2H-niobium(IV) sulfide | PBE+D2 | density of states N(E) averaged over approximately EF ± 0.2 eV 0.867 states/eV per atom
Ta2NbIr [Fm-3m] | DFT-LDA | density of states N(E) averaged over approximately EF ± 0.2 eV 0.463 states/eV per atom | mean carrier speed at the Fermi energy 3.588 10⁵ m/s
Fe2SSe [P4mm], sheet, 1 layer | DFT-LDA | density of states N(E) averaged over approximately EF ± 0.2 eV 0.617 states/eV per atom
Fe, (0001) film, about 10 Å thick | GGA-PBE (remark: doubtful) | density of states N(E) averaged over approximately EF ± 0.2 eV 1.652 states/eV per atom
PdAu₂ [Cmcm, #63] | DFT-LDA | density of states N(E) averaged over approximately EF ± 0.2 eV 0.317 states/eV per atom
NiAs-type nickel bismuthide(101̄0) surface, 10.9 Å film | DFT-LDA | density of states N(E) averaged over approximately EF ± 0.2 eV 0.693 states/eV per atom
Cu3Au-type MnNi₃(111) surface, 8.2 Å film | GGA-PBE | density of states N(E) averaged over approximately EF ± 0.2 eV 1.083 states/eV per atom | spin polarisation in the vicinity of the Fermi level -23.62 % | largest local magnetic moment (spin contribution) 3.534 μB
Ti₂Mo₂CN₃ [Imm2, #44] | GGA-PBEsol | density of states N(E) averaged over approximately EF ± 0.2 eV 0.358 states/eV per atom
MnGaSn(100) surface [P4/nmm, #129], 4.0 Å film | DFT-LDA | density of states N(E) averaged over approximately EF ± 0.2 eV 0.663 states/eV per atom | spin polarisation in the vicinity of the Fermi level -25.14 % | largest local magnetic moment (spin contribution) 2.645 μB
RuC₂ [Pmmn, #59] | GGA-PBEsol | density of states N(E) averaged over approximately EF ± 0.2 eV 0.531 states/eV per atom | GH 96.90 GPa | Hill-averaged Young's modulus 249.2 GPa | VRH Poisson's ratio 0.286 | polycrystalline longitudinal elastic wave velocity vl 6.565 km/s | aggregate shear-wave velocity VS 3.595 km/s
RuCS [Pmn21] | GGA-PBE | density of states N(E) averaged over approximately EF ± 0.2 eV 0.214 states/eV per atom
ordered Ga₀.₂₅Al₀.₇₅As(112̄0) surface [P3̄m1, #164], 9.3 Å film | GGA-PBE | density of states N(E) averaged over approximately EF ± 0.2 eV 0.341 states/eV per atom
ordered Zr₀.₅Ti₀.₅Si, thin film exposing the (100) face, about 7 Å thick (on the ordered crystal's own axes) | GGA-PBEsol (remark: doubtful: the average over energy may be far from the value at the Fermi level itself, and can even change the other way) | density of states N(E) averaged over approximately EF ± 0.2 eV 0.594 states/eV per atom
LiAg₂Cd(110) surface [P4/mmm, #123], 4.5 Å film | GGA-PBEsol | density of states N(E) averaged over approximately EF ± 0.2 eV 0.459 states/eV per atom
PdAuSn₈, thin film exposing the (010) face, about 12 Å thick (on the ordered crystal's own axes) | r²SCAN | density of states N(E) averaged over approximately EF ± 0.2 eV 0.389 states/eV per atom
WGeSi [Cmcm], (001) surface, 9.3 Å film | r²SCAN | density of states N(E) averaged over approximately EF ± 0.2 eV 0.564 states/eV per atom
ordered Hf₀.₅Ti₀.₅Si [P2₁/m, #11] | GGA-PBEsol | density of states N(E) averaged over approximately EF ± 0.2 eV 0.272 states/eV per atom
PtGe₂ (platinum digermanide) [Pnnm, #58], (010) slab, 9.4 Å film | rSCAN | density of states N(E) averaged over approximately EF ± 0.2 eV 0.540 states/eV per atom
Si₃CGe₂(100) surface [I4̄m2, #119], 9.1 Å film | GGA-PBEsol | density of states N(E) averaged over approximately EF ± 0.2 eV 0.256 states/eV per atom
CoNiGeSi(010) surface [Pmn2₁, #31], 10.7 Å film | GGA-PBEsol | density of states N(E) averaged over approximately EF ± 0.2 eV 0.793 states/eV per atom
IrNi₂Cu(110) surface [Pmmm, #47], 8.5 Å film | GGA-PBE | density of states N(E) averaged over approximately EF ± 0.2 eV 1.459 states/eV per atom | spin polarisation in the vicinity of the Fermi level -27.63 % | largest local magnetic moment (spin contribution) 0.540 μB
HfZr₂N₃ [I4/mmm, #139] | r²SCAN | density of states N(E) averaged over approximately EF ± 0.2 eV 0.303 states/eV per atom
CaPd₂As₂(100) surface [I4/mmm, #139], 8.6 Å film | r2SCAN+rVV10 (remark: doubtful) | density of states N(E) averaged over approximately EF ± 0.2 eV 0.410 states/eV per atom
NaAlGe(100) surface [P4/nmm, #129], 10.4 Å film | GGA-PBEsol | density of states N(E) averaged over approximately EF ± 0.2 eV 0.180 states/eV per atom